* monoclinic P21/c HfO2 with 12.5% cation-site Tb doping and 3.12% of O sites vacant for charge compensation, relaxed lattice parameters and positions (zero stress), one Hf28Tb4O62 SQS, no configurational averaging: HSE06 on r2SCAN+rVV10 geometries (remark: not checked against measurements; 4f levels left out) top of the occupied states relative to that of the polar Pca2_1 phase, anion-aligned -0.01 eV, ΔEC relative to the polar Pca21 phase (aligned at the anions) -0.09 eV
* t-Hf0.75Zr0.25O2:Ba (P42/nmc) with 3.12% Ba on the cation sublattice and 1.56% charge-compensating V_O on the O sublattice, relaxed lattice parameters and positions (zero stress), one Hf23Zr8BaO63 SQS, no configurational averaging: HSE06 on r2SCAN+rVV10 geometries (remark: not checked against measurements; the tetragonal cell is distorted, and is tetragonal only on average) top of the occupied states relative to that of the polar Pca2_1 phase, anion-aligned -0.03 eV, ΔEC relative to the polar Pca21 phase (aligned at the anions) 0.30 eV